beta-Si3N4, Si-site Mg (Mg_Si), q = -2, without phonon-carrier scattering, orientational average / PBEsol (partly with r2SCAN force constants) + T-matrix and Boltzmann transport (remark: the same calculation in r2SCAN missed its lab check on dopants that give free carriers; the defect's scattering is probably a little low; this method makes the pure crystal's conductivity far too high) / κ_L at 300 K with 1 × 10¹⁷ defects/cm³: 163 W/m·K / κ_L at 300 K with 1 × 10¹⁸ defects/cm³: 160 W/m·K / κ_lat(300 K) at a defect concentration of 1×10¹⁹ cm⁻³: 143 W/m·K / 300 K lattice thermal conductivity at a defect density of 1E20 cm-3: 85.6 W/m·K / lattice thermal conductivity at 300 K for a defect concentration of 1 × 10²¹ cm⁻³: 34.5 W/m·K
ZnInGaO4 in R3m, Zn-site Mg (Mg_Zn), ordered structure, neutral defects, concentration 1 × 10²⁰ cm⁻³, directionally averaged / r2SCAN + T-matrix and Boltzmann transport (remark: this method missed its lab check; the real, disordered material conducts heat much less well) / lattice thermal conductivity at 300 K with a boundary scattering length of 20 nm: 5.38 W/m·K / lattice thermal conductivity at 300 K with a boundary scattering length of 100 nm: 9.59 W/m·K / lattice thermal conductivity at 300 K with a boundary scattering length of 1000 nm: 16.5 W/m·K